Computed values

Formula, Space group, Method, Result
HfRu2IrB, P4/mmm, r²SCAN, shear modulus 170 GPa; Young's modulus 423 GPa; Poisson ratio 0.24; density 14.1 g/cm³; hydrostatic bulk modulus 272 GPa; universal anisotropy index 0.23
C2H4N3O4PZn, Pca21, r²SCAN+rVV10 shifted to the HSE06 gap, refractive index at long wavelengths 1.63; electronic permittivity 2.65; refractive index at 589 nm 1.64; birefringence at long wavelengths 0.103; birefringence at 589 nm 0.109; Abbe number 55
Ag5Ni2F12, C2/m, HSE06, calculated band gap 1.46 eV
SrCuAlSe3, P21/m, r²SCAN, electron density of states mass 0.70 m_e; effective density of conduction states at 300 K 1.5e+19 per cm³; distance to the next conduction band 0.13 eV; hole mass 0.88 m_e; hole density of states mass 2.1 m_e; effective density of valence states at 300 K 7.6e+19 per cm³